{"compound": "monoclinic RbLiMg5Zn2Te8", "space_group": "Cm", "method": "HSEsol, of the electrons alone, at long wavelengths", "refractive index": 2.039, "birefringence": 0.393}